Calculated properties

We ran SG4 on the neutral point defect V_Ge (site 3 of 9) in ordered Sn0.25Ge0.5625Si0.1875 [P1] (32-atom supercell) and found that its computed E_LUMO − E_HOMO is 0.000 eV. When N4Ti4V [I4/m] is calculated with HSE06 hybrid DFT, the density of states within about 0.2 eV of the Fermi energy is 0.323 states/eV per atom. We ran DFT (PBEsol) on the (101) surface of O5S2Sm2Ti2 [I4/mmm] (film thickness 3.7 Å) and found that its surface energy σ is 0.75 J/m^2. We ran revTPSS on the point defect Al_B in B2Mo2Ta [P4/mbm] (1 in every 12 substituted) and found that its density of states within about 0.4 eV of the Fermi energy is 0.438 states/eV per atom. When the neutral point defect H_i in Al3Rh2Ru [P4/mmm] (24-atom supercell) is calculated with r2SCAN+SOC, the density of states within about 0.4 eV of the Fermi energy is 0.215 states/eV per atom. When Sn substituting for In in CoNi2InSb [P-6m2] (1 in 6) is calculated with r2SCAN meta-GGA (remark: doubtful: it includes the strain energy of another functional's geometry), the ΔE_sub is -0.55 eV. We ran HSE06 hybrid DFT on a neutral Y-on-Rh antisite (9-fold site) in Y3Rh4In7 [P-1] (28-atom cell, from the pure elements) (remark: doubtful: it includes the strain energy of another functional's geometry) and found that its formation enthalpy is 2.17 eV. We ran DFT (PBEsol) on BaF8Sn2V [P-1] and found that its magnetization M is 0.25 Bohr magnetons per atom.